Computed values

According to r²SCAN molecular dynamics, the recoil ejection of O from the surface of rearranged form of amorphous SiO2 with F (kick along the outward normal to the O atom, which has 2 O-Si bonds to the surface and lies 0.80 Å below the highest atom, 1.45 nm² cell at 0 K) (remark: not checked against measurements; a learned potential made the glass) has a recoil energy at the ejection threshold of 10.9 eV and a ratio of threshold recoil energy to frozen-atom removal energy of 1.15. At the r²SCAN molecular dynamics level, the recoil ejection of H from the surface of Si(111), with one H on each top Si atom (kick along the outward normal to the H atom, which has 1 H-Si bond to the surface and is outermost, 1.15 nm² cell at 0 K) (remark: this method missed its lab check on differences between elements' cohesive energies) shows a recoil energy at the ejection threshold of 3.55 eV and a ratio of threshold recoil energy to frozen-atom removal energy of 1.01.